Within HSE06, Ga on Mg's site in Mg3CdTe4 (space group P-43m) (an ordered alloy) (remark: a charge may not be stable; this method missed its lab check on levels) is found to have a ZPL energy for hole capture by the 0 charge state of 2.14 eV, an E_rel (h⁺ capture at q = 0) of 0.44 eV, an average vibrational quantum for hole capture by a center of charge 0 of 18 meV, a Huang–Rhys factor (lower bound) for hole capture in the 0 charge state of 24.2, a classical hole capture barrier from the configuration coordinate diagram (initial charge 0) of 1.62 eV and a PL band maximum ħω_max for radiative capture of a VBM hole in charge state 0 of 1.69 eV.

Within HSE06, an Au_{i} center in c-BP (remark: a lower state may be missing; a charge may not be stable; this method missed its lab check on levels) is found to have a ZPL energy for hole capture by the 0 charge state of 1.45 eV, an E_rel (h⁺ capture at q = 0) of 0.40 eV, an average vibrational quantum for hole capture by a center of charge 0 of 30 meV, a Huang–Rhys factor (lower bound) for hole capture in the 0 charge state of 13.3, a classical hole capture barrier from the configuration coordinate diagram (initial charge 0) of 0.70 eV and a PL band maximum ħω_max for radiative capture of a VBM hole in charge state 0 of 1.05 eV.

Within r2SCAN with HSE06 band edges, a Pt_{i} center in ordered In0.5Al0.5P (space group P-4m2, no. 115) (remark: a lower state may be missing) is found to have a zero-phonon line for electron capture in charge state +1 of 1.72 eV, a structural relaxation energy after a defect of charge +1 captures an electron of 0.36 eV, a mean phonon energy of the q → q − 1 electron-capture transition with q = +1 of 24 meV, a lower bound on the Huang–Rhys factor S for electron capture in charge state +1 of 14.9, a configuration-coordinate crossing-point barrier for electron capture by the +1 charge state of 1.27 eV and a photoluminescence linewidth at 300 K for recombination of a conduction-band electron with the defect in charge state +1 of 0.33 eV.

A P_{S} center in ordered ZnSe0.25S0.75 (space group P-43m, no. 215) (ordered alloy) was studied in HSE06 (remark: not checked against measurements), where its zero-phonon line for electron capture in charge state 0 equals 2.27 eV, its structural relaxation energy after a defect of charge 0 captures an electron equals 0.46 eV, its mean phonon energy of the q → q − 1 electron-capture transition with q = 0 equals 28 meV, its lower bound on the Huang–Rhys factor S for electron capture in charge state 0 equals 16.5, its configuration-coordinate crossing-point barrier for electron capture by the 0 charge state equals 1.79 eV and its photoluminescence peak energy for radiative recombination of a conduction-band electron with the defect in charge state 0 equals 1.81 eV.

Within HSE06, a W_{i} center in rhombohedral perovskite LaAlO3 (remark: a lower state may be missing; the guest may have taken a host atom's site; this method missed its lab check on levels) is found to have a ZPL energy for hole capture by the +4 charge state of 2.77 eV, an E_rel (h⁺ capture at q = +4) of 1.08 eV, an average vibrational quantum for hole capture by a center of charge +4 of 84 meV, a Huang–Rhys factor (lower bound) for hole capture in the +4 charge state of 13.0, a classical hole capture barrier from the configuration coordinate diagram (initial charge +4) of 0.66 eV and a PL band maximum ħω_max for radiative capture of a VBM hole in charge state +4 of 1.69 eV.

A Co_{Si} center in Si2CN4 (space group Aea2, no. 41) was studied in HSE06 (remark: this method missed its lab check on levels), where its zero-phonon line for electron capture in charge state -1 equals 2.99 eV, its structural relaxation energy after a defect of charge -1 captures an electron equals 0.72 eV, its mean phonon energy of the q → q − 1 electron-capture transition with q = -1 equals 124 meV, its lower bound on the Huang–Rhys factor S for electron capture in charge state -1 equals 5.8, its configuration-coordinate crossing-point barrier for electron capture by the -1 charge state equals 1.78 eV and its photoluminescence peak energy for radiative recombination of a conduction-band electron with the defect in charge state -1 equals 2.27 eV.

Within r2SCAN with HSE06 band edges + a polaron self-interaction correction, a Be_{Si} center in zircon (ZrSiO4) (remark: a charge may not be stable) is found to have a zero-phonon line for electron capture in charge state -1 of 4.62 eV, a structural relaxation energy after a defect of charge -1 captures an electron of 1.29 eV, a mean phonon energy of the q → q − 1 electron-capture transition with q = -1 of 65 meV, a lower bound on the Huang–Rhys factor S for electron capture in charge state -1 of 19.8, a configuration-coordinate crossing-point barrier for electron capture by the -1 charge state of 2.16 eV and a photoluminescence linewidth at 300 K for recombination of a conduction-band electron with the defect in charge state -1 of 0.74 eV.

A Ti_{As} center in alpha-As2Te3 (Wyckoff position 4i, 6-fold coordinated by Te, average bond length 2.87 Å) was studied in HSE06 (remark: this method missed its lab check on levels), where its zero-phonon line for electron capture in charge state +1 equals 0.42 eV, its structural relaxation energy after a defect of charge +1 captures an electron equals 0.18 eV, its mean phonon energy of the q → q − 1 electron-capture transition with q = +1 equals 16 meV, its lower bound on the Huang–Rhys factor S for electron capture in charge state +1 equals 10.9, its configuration-coordinate crossing-point barrier for electron capture by the +1 charge state equals 0.08 eV and its photoluminescence peak energy for radiative recombination of a conduction-band electron with the defect in charge state +1 equals 0.24 eV.